Computed values

GaAl4As2P3 (I-4m2) by DFT-PBEsol → elastic stiffness constant C13 60.51 GPa, elastic stiffness constant C33 118.0 GPa, elastic stiffness constant C44 56.94 GPa, Hill-averaged Poisson ratio 0.268, Vickers hardness (empirical model) 6.654 GPa, polycrystalline longitudinal sound velocity 6.528 km/s
RhAl3 (P6_3/mmc) by PET-OMat-S (machine-learned potential) → elastic stiffness constant C44 41.81 GPa, Hill-averaged Poisson ratio 0.326, polycrystalline longitudinal sound velocity 6.373 km/s, polycrystalline transverse sound velocity 3.240 km/s, Debye temperature derived from elastic moduli 433.1 K